Simulation summary

ZrC [Fm-3m], dissolved Cu, rich limits set by the pure elements or spontaneous vacancies, ignoring other compounds / RPBE on r2SCAN geometries (remark: not checked against measurements) / equilibrium activation energy for diffusion by the interstitial mechanism, relative to its most stable site (Zr-rich limit): 4.23 eV / equilibrium activation energy for diffusion by the interstitial mechanism, relative to its most stable site (C-rich limit): 3.35 eV
cobalt disilicide [Fm-3m], Al dissolved, chemical-potential range limited by precipitation of the pure elements or by vacancies forming spontaneously, without other compounds as competing phases / PBEsol on r2SCAN geometries (remark: not checked against measurements) / equilibrium activation energy for diffusion by the interstitial mechanism, relative to its most stable site (Co-rich limit): 4.32 eV / equilibrium activation energy for diffusion by the interstitial mechanism, relative to its most stable site (Si-rich limit): 3.45 eV